According to rev-vdW-DF2//r2SCAN+rVV10, Cl adsorbed on clean Ru(10-10), coverage 2.2 nm⁻² (0.92 nm² cell) (remark: its electronic state is in doubt; r2SCAN+rVV10 missed its lab check on level shifts; r2SCAN+rVV10's magnetism here may be an artefact) has an electron work function of 5.31 eV and a Δφ vs. the unmodified surface of 0.30 eV.
At the RPBE on rescaled r2SCAN geometries level, a free-standing 2.9 nm thick (100) film of Au-Al compound AuAl2 in Fm-3m, No. 225 (19 atomic layers, both faces Al-terminated) (remark: this method missed its lab check on elements' work functions) shows a Φ of 4.20 eV.
At the rev-vdW-DF2 level, surface-bound acetylacetonato ligands on Al-terminated NiAl (100) (1.49 nm² cell, acac: acetylacetonate) shows an electron work function at a surface coverage of 0.7 nm⁻² of 4.11 eV, a Δq_Bader per adsorbate (mean, negative for electron gain) at 0.7 nm⁻² of -3.78 e, an electron work function at a surface coverage of 1.3 nm⁻² of 3.71 eV, a Δq_Bader per adsorbate (mean, negative for electron gain) at 1.3 nm⁻² of -2.39 e, an electron work function at a surface coverage of 2.0 nm⁻² of 3.58 eV and a Δq_Bader per adsorbate (mean, negative for electron gain) at 2.0 nm⁻² of -2.37 e.
At the r2SCAN meta-GGA level, a free-standing 1.13 nm thick (11-20) film of molybdenum phosphide (MoP) in P-6m2, No. 187 (7 atomic layers, with 5.6 O atoms/nm² adsorbed in an ordered layer on the top face) (remark: this method missed its lab check on elements' work functions; magnetic here, unlike the bulk, perhaps spuriously) shows a work function Φ averaged over both faces of 5.41 eV.
According to RPBE//r2SCAN+rVV10, initially bare Au(111), after adsorbing 10.3 Cl per nm² (0.87 nm² cell) (remark: a rebuilt layer, which a real surface needn't reach; r2SCAN+rVV10 missed its lab check on level shifts) has an electron work function of 6.89 eV and a Δφ vs. the unmodified surface of 1.90 eV.
According to RPBE on rescaled r2SCAN geometries, a free-standing 0.87 nm diameter [2-1-10] nanowire of palladium silicide (Pd2Si) in P-62m, No. 189 (27 atoms per repeat, as Pd18Si9) (remark: this method missed its lab check on elements' work functions; partly reconstructed from the ideal cut) has a Φ of 4.27 eV.
At the rev-vdW-DF2 level, an adlayer of atomic F on Al-terminated Ni2Al3(10-11) (1.21 nm² cell) (remark: the surface itself rearranges) shows an electron work function at a surface coverage of 12.4 nm⁻² of 4.96 eV, a Δq_Bader per adsorbate (mean, negative for electron gain) at 12.4 nm⁻² of -0.93 e, an electron work function at a surface coverage of 17.4 nm⁻² of 4.99 eV and a Δq_Bader per adsorbate (mean, negative for electron gain) at 17.4 nm⁻² of -0.92 e.
According to RPBE on rescaled r2SCAN geometries, a free-standing 0.73 nm thick (110) film of tantalum silicide (Ta2Si) in I4/mcm, No. 140 (7 atomic layers, both faces Ta-terminated and cut 0.75 Å above the next Si layer) (remark: this method missed its lab check on elements' work functions) has a Φ of 3.90 eV.
According to RPBE on rescaled r2SCAN geometries, a free-standing 0.44 nm diameter [10-10] nanowire of Pt-Al compound Pt2Al3 in P-3m1, No. 164 (7 atoms per repeat, as Al4Pt3) (remark: this method missed its lab check on elements' work functions; partly reconstructed from the ideal cut; counted from a Fermi level inside its gap) has a Φ of 3.85 eV.
At the PBEsol on rescaled r2SCAN geometries level, a free-standing 3 nm thick (10-10) film of Pd-Al compound Pd2Al3 in P-3m1, No. 164 (25 atomic layers, both faces Al-terminated) (remark: this method missed its lab check on elements' work functions) shows a Φ of 4.03 eV.
At the RPBE on rescaled r2SCAN geometries level, a free-standing 1.78 nm thick (10-11) film of Ti in P63/mmc, No. 194 (16 atomic layers, both faces Ti-terminated and cut 0.37 Å above the next layer) (remark: this method missed its lab check on elements' work functions) shows a Φ of 3.91 eV.
At the r2SCAN meta-GGA level, a free-standing 1.08 nm thick (0001) film of Os in P63/mmc, No. 194 (5 atomic layers, with 7.7 Cl atoms/nm² adsorbed in an ordered layer on the top face) (remark: this method missed its lab check on elements' work functions) shows a work function Φ averaged over both faces of 5.23 eV.